Calculated properties

According to r2SCAN, MgS2 (space group P-421m) has a net magnetization of 0.00 μB/atom.
According to r2SCAN+rVV10, KLaGeS4 (space group P21) has a net magnetization of 0.00 μB/atom.